At the SOGGA level, rhombohedral Ba₂ScBiO₆ (space group R3̄) (remark: doubtful) shows a hole conductivity effective mass (directional harmonic mean) of 2.261 m₀.

At the HSE06 level, a tetragonal Nb₈Mo(1 0 0) slab (space group I4/mmm) (9.8 Å thin film) shows an E_vac − EF of 3.58 eV.

At the r2SCAN level, N substituting for S (next to 1 Co and 3 Ni) in FeCoNi4S8 (space group I-4m2) (1 in 16) shows an energy of substitution of 2.49 eV.

At the TASK level, a 2D slab of tetragonal CoTe (space group P4/nmm) (3-layer slab) shows an E_vac − EF of 3.89 eV.

At the LDA level, a 2D slab of orthorhombic PbCN₂ (space group Pnma) (1L) shows an energy of cleavage of 0.50 J m-2.

According to r2SCAN+D3(BJ), a 2D slab of monoclinic SnSe₅ (space group C2/m) (1L) has an energy of cleavage of 0.33 J m-2.

According to rMS-RPBEl, a gallium substitutional on nitrogen in pyrite PtN₂ (sublattice concentration 1/16) (remark: doubtful: it includes the strain energy of another functional's geometry) has an energy of substitution of 3.19 eV.

According to HSEsol, the (10-10) surface of Cd3SSe2 (space group P63mc) (11.0 Å film) (remark: doubtful: it includes the strain energy of another functional's geometry) has a surface energy per unit area of 0.34 J m-2.